Relaxed structures from a DFT study of AlI3 adsorbed on Al/Co-terminated CoAl(110) precovered with 17.6 Co per nm²

They can include metastable forms and reference structures, such as a clean host or a free molecule. Learned potentials proposed many of the starting structures, and made any amorphous part.

A slab (Al33Co48I3, net moment 31.5 μB), relaxed in rev-vdW-DF2 with the first 32 atoms held:
84
Lattice="9.8332 0 0 -3.2777 9.2708 0 0 0 25" pbc="T T F"
Al 0 0 6
Co 2.458 0 6
Al 4.917 0 6
Co 7.375 0 6
Co -0.819 2.318 6
Al 1.639 2.318 6
Co 4.097 2.318 6
Al 6.555 2.318 6
Al -1.639 4.635 6
Co 0.819 4.635 6
Al 3.278 4.635 6
Co 5.736 4.635 6
Co -2.458 6.953 6
Al 0 6.953 6
Co 2.458 6.953 6
Al 4.917 6.953 6
Co 0.819 1.159 8.007
Al 3.278 1.159 8.007
Co 5.736 1.159 8.007
Al 8.194 1.159 8.007
Al 0 3.477 8.007
Co 2.458 3.477 8.007
Al 4.917 3.477 8.007
Co 7.375 3.477 8.007
Co -0.819 5.794 8.007
Al 1.639 5.794 8.007
Co 4.097 5.794 8.007
Al 6.555 5.794 8.007
Al -1.639 8.112 8.007
Co 0.819 8.112 8.007
Al 3.278 8.112 8.007
Co 5.736 8.112 8.007
Al 0.005 0.005 10.019
Al 4.915 0.005 10.011
Co 7.376 0.001 10.011
Co -0.819 2.317 10.005
Al 1.636 2.312 10.022
Co 4.097 2.317 10.018
Al 6.56 2.324 10.019
Co 0.817 4.63 10.007
Al 3.279 4.627 10.013
Co 5.735 4.635 10.015
Al 8.19 4.63 10.022
Co -2.459 6.952 10.018
Al -0.008 6.951 10.013
Co 2.464 6.96 10.006
Al 4.923 6.953 10.011
Co -0.818 9.269 10.016
Al 3.267 1.168 12.042
Co 5.74 1.166 12.044
Al 8.199 1.163 12.02
Al -0.013 3.455 12.028
Al 4.919 3.475 12.041
Al 1.657 5.818 11.963
Co 4.106 5.792 12.04
Al 6.569 5.786 12.042
Al -1.64 8.112 12.041
Co 0.815 8.118 12.041
Al 3.285 8.12 12.019
Co 5.743 8.117 12.044
Co 0.824 1.155 12.08
Co 2.442 3.469 12.058
Co 7.373 3.478 12.082
Co -0.82 5.774 12.059
Co 0.867 4.698 13.87
Co 7.395 0.024 13.986
Co 4.084 2.322 13.986
Co 6.538 2.275 14.03
Co 9.005 2.301 14.013
Co 3.245 4.632 13.988
Co 5.615 4.735 14.003
Co -2.448 6.939 13.984
Co 0.01 6.918 13.988
Co 2.456 6.948 13.966
Co 4.9 6.992 13.97
Co -0.682 9.187 14.003
Co 6.525 9.237 14.03
Co 1.686 9.268 13.97
Co 1.628 2.344 14.125
Co -1.606 4.632 14.127
Al 0.192 3.739 15.81
I 1.401 0.548 16.129
I 6.609 3.818 16.129
I 0.324 3.924 18.309

A slab (Al33Co48I3, net moment 31.7 μB), relaxed in rev-vdW-DF2 with the first 32 atoms held:
84
Lattice="9.8332 0 0 -3.2777 9.2708 0 0 0 25" pbc="T T F"
Al 0 0 6
Co 2.458 0 6
Al 4.917 0 6
Co 7.375 0 6
Co -0.819 2.318 6
Al 1.639 2.318 6
Co 4.097 2.318 6
Al 6.555 2.318 6
Al -1.639 4.635 6
Co 0.819 4.635 6
Al 3.278 4.635 6
Co 5.736 4.635 6
Co -2.458 6.953 6
Al 0 6.953 6
Co 2.458 6.953 6
Al 4.917 6.953 6
Co 0.819 1.159 8.007
Al 3.278 1.159 8.007
Co 5.736 1.159 8.007
Al 8.194 1.159 8.007
Al 0 3.477 8.007
Co 2.458 3.477 8.007
Al 4.917 3.477 8.007
Co 7.375 3.477 8.007
Co -0.819 5.794 8.007
Al 1.639 5.794 8.007
Co 4.097 5.794 8.007
Al 6.555 5.794 8.007
Al -1.639 8.112 8.007
Co 0.819 8.112 8.007
Al 3.278 8.112 8.007
Co 5.736 8.112 8.007
Al 0 0.002 10.018
Co 7.371 0.002 10.01
Co -0.819 2.32 10.017
Al 1.634 2.317 10.022
Co 4.098 2.323 10.013
Al 6.561 2.32 10.016
Al -1.634 4.637 10.022
Co 0.818 4.633 10.017
Al 3.273 4.633 10.016
Co 5.735 4.63 10.013
Co -2.459 6.957 10.007
Al 0 6.951 10.018
Co 2.462 6.952 10.01
Al 4.92 6.958 10.009
Co -0.819 9.267 10.008
Al 1.635 9.266 10.01
Al 8.198 1.144 12.026
Al 3.272 1.173 11.99
Co 5.73 1.154 12.042
Al 4.917 3.476 12.031
Al 1.635 5.809 12.025
Co 4.103 5.798 12.041
Al 6.561 5.78 11.99
Al -1.639 8.112 12.037
Al 3.277 8.112 12.02
Co 0.811 1.15 12.073
Al 0 3.477 12.055
Co 2.445 3.476 12.067
Co 7.388 3.477 12.067
Co -0.81 5.804 12.073
Co 0.809 8.108 12.053
Co 5.746 8.116 12.053
Co 2.524 0.03 13.953
Co 1.638 2.28 14.048
Co 4.058 2.304 13.981
Co 6.487 2.301 13.98
Co 8.865 2.357 13.971
Co 0.969 4.598 13.971
Co 5.775 4.65 13.981
Co -1.639 4.675 14.048
Co 3.346 4.653 13.98
Co 7.306 6.922 13.953
Co 2.49 6.956 13.981
Co 4.912 6.958 13.989
Co 1.642 9.267 13.989
Co 4.064 9.268 13.982
Co -0.002 7.005 14.101
Co 6.555 9.219 14.099
Al -1.64 8.113 15.818
I 0.043 1.598 16.148
I -0.047 5.349 16.147
I -1.65 8.1 18.344

A slab (Al33Co48I3, net moment 31.9 μB), relaxed in rev-vdW-DF2 with the first 32 atoms held:
84
Lattice="9.8332 0 0 -3.2777 9.2708 0 0 0 25" pbc="T T F"
Al 0 0 6
Co 2.458 0 6
Al 4.917 0 6
Co 7.375 0 6
Co -0.819 2.318 6
Al 1.639 2.318 6
Co 4.097 2.318 6
Al 6.555 2.318 6
Al -1.639 4.635 6
Co 0.819 4.635 6
Al 3.278 4.635 6
Co 5.736 4.635 6
Co -2.458 6.953 6
Al 0 6.953 6
Co 2.458 6.953 6
Al 4.917 6.953 6
Co 0.819 1.159 8.007
Al 3.278 1.159 8.007
Co 5.736 1.159 8.007
Al 8.194 1.159 8.007
Al 0 3.477 8.007
Co 2.458 3.477 8.007
Al 4.917 3.477 8.007
Co 7.375 3.477 8.007
Co -0.819 5.794 8.007
Al 1.639 5.794 8.007
Co 4.097 5.794 8.007
Al 6.555 5.794 8.007
Al -1.639 8.112 8.007
Co 0.819 8.112 8.007
Al 3.278 8.112 8.007
Co 5.736 8.112 8.007
Al 0 0.004 10.018
Co 2.459 0 10.009
Al 4.914 -0.001 10.007
Co 7.375 0.004 10.014
Co -0.82 2.319 10.015
Al 1.634 2.321 10.025
Co 4.095 2.322 10.011
Al 6.555 2.318 10.007
Al -1.638 4.635 10.01
Co 0.817 4.638 10.021
Al 3.268 4.638 10.024
Co 5.729 4.63 10.009
Co -2.46 6.956 10.01
Al 0.001 6.955 10.014
Co 2.457 6.953 10.015
Al 4.912 6.957 10.017
Al 3.263 1.179 12.001
Co 5.727 1.171 12.037
Al 8.2 1.159 12.039
Al -0.011 3.472 12.043
Al 4.889 3.489 12.026
Co 7.361 3.472 12.039
Co -0.828 5.803 12.041
Al 6.531 5.783 11.98
Al -1.639 8.124 12.029
Co 0.817 8.117 12.044
Al 3.28 8.127 12.016
Co 0.807 1.155 12.077
Co 2.432 3.494 12.083
Al 1.622 5.807 12.062
Co 4.068 5.806 12.07
Co 5.745 8.129 12.063
Co 7.297 6.923 13.922
Co 2.485 0.042 13.977
Co 7.327 0.036 13.979
Co 4.888 0.054 13.976
Co 1.614 2.309 14.039
Co 4.036 2.334 13.986
Co 6.465 2.335 13.977
Co 8.841 2.414 14
Co 0.724 4.672 14.018
Co 5.698 4.666 13.976
Co 8.121 4.679 13.972
Co 4.91 6.998 13.989
Co 2.436 7.056 14.013
Co 3.299 4.632 14.061
Co -0.059 6.996 14.053
Co 6.543 9.251 14.126
Al -1.638 7.964 15.797
I 1.956 5.63 16.093
I 0.126 1.721 16.151
I -1.426 7.768 18.285

A slab (Al33Co48I3, net moment 32.2 μB), relaxed in rev-vdW-DF2 with the first 32 atoms held:
84
Lattice="9.8332 0 0 -3.2777 9.2708 0 0 0 25" pbc="T T F"
Al 0 0 6
Co 2.458 0 6
Al 4.917 0 6
Co 7.375 0 6
Co -0.819 2.318 6
Al 1.639 2.318 6
Co 4.097 2.318 6
Al 6.555 2.318 6
Al -1.639 4.635 6
Co 0.819 4.635 6
Al 3.278 4.635 6
Co 5.736 4.635 6
Co -2.458 6.953 6
Al 0 6.953 6
Co 2.458 6.953 6
Al 4.917 6.953 6
Co 0.819 1.159 8.007
Al 3.278 1.159 8.007
Co 5.736 1.159 8.007
Al 8.194 1.159 8.007
Al 0 3.477 8.007
Co 2.458 3.477 8.007
Al 4.917 3.477 8.007
Co 7.375 3.477 8.007
Co -0.819 5.794 8.007
Al 1.639 5.794 8.007
Co 4.097 5.794 8.007
Al 6.555 5.794 8.007
Al -1.639 8.112 8.007
Co 0.819 8.112 8.007
Al 3.278 8.112 8.007
Co 5.736 8.112 8.007
Co 7.376 0.003 10.031
Al 1.645 2.321 9.993
Co 4.101 2.315 10.013
Al 6.559 2.32 10.007
Co 9.014 2.311 10.025
Co 0.816 4.638 10.013
Al 3.272 4.632 9.993
Co 5.736 4.642 10.025
Al 8.191 4.633 10.007
Al -0.001 6.958 10.011
Co 2.458 6.955 10.016
Al 4.918 6.962 10.013
Co 7.374 6.95 10.031
Co -0.82 9.269 10.016
Al 1.64 9.266 10.011
Al 6.555 9.262 10.013
Al 3.282 1.147 12.041
Co 0.847 1.173 11.99
Co 5.742 1.16 12.029
Al -0.001 3.475 12.022
Co 2.458 3.476 12.029
Al 4.917 3.477 12.022
Co 7.375 3.476 12.05
Co -0.825 5.793 12.029
Al 1.635 5.806 12.04
Co 4.07 5.78 11.99
Co 0.82 8.112 12.045
Al 8.198 1.148 12.077
Al 6.552 5.805 12.076
Al -1.642 8.108 12.076
Al 3.281 8.116 12.076
Co 5.736 8.112 12.052
Co 4.868 0.1 13.96
Co 0.028 0.171 13.956
Co 1.645 2.326 13.957
Co 6.572 2.306 13.978
Co -0.836 2.389 14.03
Co 4.084 2.352 13.99
Co 0.833 4.601 13.99
Co 3.272 4.628 13.957
Co 5.753 4.564 14.029
Co 8.179 4.646 13.978
Co 4.888 6.782 13.956
Co 0.048 6.853 13.96
Co 2.414 0.016 14.072
Co 2.502 6.937 14.072
Co 7.281 7.026 14.127
Co 4.193 9.195 14.129
Al 5.738 8.111 15.807
I -0.991 7.619 16.135
I 2.628 8.606 16.134
I 5.734 8.105 18.337

A slab (Al33Co48I3, net moment 31.5 μB), relaxed in rev-vdW-DF2 with the first 32 atoms held:
84
Lattice="9.8332 0 0 -3.2777 9.2708 0 0 0 25" pbc="T T F"
Al 0 0 6
Co 2.458 0 6
Al 4.917 0 6
Co 7.375 0 6
Co -0.819 2.318 6
Al 1.639 2.318 6
Co 4.097 2.318 6
Al 6.555 2.318 6
Al -1.639 4.635 6
Co 0.819 4.635 6
Al 3.278 4.635 6
Co 5.736 4.635 6
Co -2.458 6.953 6
Al 0 6.953 6
Co 2.458 6.953 6
Al 4.917 6.953 6
Co 0.819 1.159 8.007
Al 3.278 1.159 8.007
Co 5.736 1.159 8.007
Al 8.194 1.159 8.007
Al 0 3.477 8.007
Co 2.458 3.477 8.007
Al 4.917 3.477 8.007
Co 7.375 3.477 8.007
Co -0.819 5.794 8.007
Al 1.639 5.794 8.007
Co 4.097 5.794 8.007
Al 6.555 5.794 8.007
Al -1.639 8.112 8.007
Co 0.819 8.112 8.007
Al 3.278 8.112 8.007
Co 5.736 8.112 8.007
Al 0.008 0.002 10.013
Co 2.459 0 10.019
Al 4.911 0 10.012
Co -0.816 2.322 10.007
Al 1.644 2.322 10.022
Co 4.099 2.317 10.016
Al 6.555 2.326 10.013
Al -1.636 4.641 10.022
Co 0.82 4.636 10.005
Al 3.274 4.629 10.019
Co 5.736 4.637 10.018
Al -0.005 6.948 10.02
Al 4.918 6.948 10.011
Co -2.459 6.955 10.015
Co 2.457 6.952 10.011
Co 4.092 9.264 10.006
Al 8.178 1.136 11.963
Al 3.265 1.167 12.043
Co 5.728 1.162 12.041
Al 0.015 3.497 12.028
Al 4.916 3.479 12.041
Al 1.635 5.789 12.02
Co 4.094 5.787 12.045
Al 6.567 5.785 12.042
Al -1.637 8.111 12.042
Co 0.813 8.106 12.046
Al 3.272 8.104 12.02
Co 5.74 8.106 12.04
Co 0.821 1.178 12.059
Co 2.463 3.475 12.081
Co 7.393 3.485 12.06
Co -0.823 5.796 12.081
Co 8.97 2.253 13.87
Co -0.007 0.033 13.988
Co 2.45 0.011 13.986
Co 7.38 0.006 13.966
Co 4.223 2.217 14.004
Co 6.59 2.322 13.988
Co 0.831 4.647 14.013
Co 5.752 4.631 13.986
Co 3.298 4.676 14.031
Co 2.441 6.927 13.985
Co 0.031 6.98 14.03
Co 4.872 6.957 13.971
Co 7.238 7.036 14.003
Co 1.658 9.231 13.971
Co 1.61 2.319 14.126
Co -1.627 4.606 14.127
Al -0.19 3.212 15.811
I 3.229 3.133 16.129
I -1.401 6.404 16.13
I -0.312 3.028 18.31

A slab (Al33Co48I3, net moment 31.5 μB), relaxed in rev-vdW-DF2 with the first 32 atoms held:
84
Lattice="9.8332 0 0 -3.2777 9.2708 0 0 0 25" pbc="T T F"
Al 0 0 6
Co 2.458 0 6
Al 4.917 0 6
Co 7.375 0 6
Co -0.819 2.318 6
Al 1.639 2.318 6
Co 4.097 2.318 6
Al 6.555 2.318 6
Al -1.639 4.635 6
Co 0.819 4.635 6
Al 3.278 4.635 6
Co 5.736 4.635 6
Co -2.458 6.953 6
Al 0 6.953 6
Co 2.458 6.953 6
Al 4.917 6.953 6
Co 0.819 1.159 8.007
Al 3.278 1.159 8.007
Co 5.736 1.159 8.007
Al 8.194 1.159 8.007
Al 0 3.477 8.007
Co 2.458 3.477 8.007
Al 4.917 3.477 8.007
Co 7.375 3.477 8.007
Co -0.819 5.794 8.007
Al 1.639 5.794 8.007
Co 4.097 5.794 8.007
Al 6.555 5.794 8.007
Al -1.639 8.112 8.007
Co 0.819 8.112 8.007
Al 3.278 8.112 8.007
Co 5.736 8.112 8.007
Al 0.005 0.005 10.022
Co 2.46 0 10.016
Al 4.916 0.008 10.013
Co 7.378 0.005 10.007
Co -0.819 2.318 10.006
Al 1.635 2.311 10.019
Co 4.098 2.319 10.018
Al 6.558 2.324 10.022
Co 0.818 4.634 10.011
Al 3.279 4.63 10.011
Co 5.735 4.637 10.015
Al 8.189 4.63 10.019
Co 2.453 6.946 10.007
Co -2.458 6.954 10.018
Al -0.006 6.953 10.011
Al 4.925 6.955 10.013
Al 3.276 1.161 12.041
Al 8.208 1.179 12.029
Al -0.003 3.472 12.019
Co 2.455 3.469 12.044
Al 4.928 3.468 12.042
Co -0.826 5.789 12.044
Al 1.633 5.786 12.019
Co 4.102 5.788 12.041
Al 6.558 5.793 12.041
Al -1.651 8.12 12.042
Co 0.812 8.114 12.041
Al 3.261 8.089 11.964
Co 0.823 1.157 12.081
Co 5.753 1.166 12.059
Co 7.372 3.479 12.081
Co 5.737 8.131 12.059
Co 4.051 9.206 13.873
Co 4.951 0.004 13.988
Co -0.809 2.333 14.012
Co 4.112 2.313 13.985
Co 1.658 2.359 14.03
Co 0.802 4.611 13.985
Co 3.233 4.639 13.971
Co -1.606 4.667 14.03
Co 5.6 4.719 14.004
Co 0.018 6.912 13.971
Co 2.462 6.958 13.967
Co 4.909 6.987 13.988
Co 7.365 6.966 13.985
Co -0.696 9.171 14.004
Co 9.802 0.002 14.126
Co 6.567 2.289 14.125
Al 8.009 0.898 15.813
I 1.581 0.815 16.127
I 6.796 4.08 16.127
I 7.879 0.713 18.313
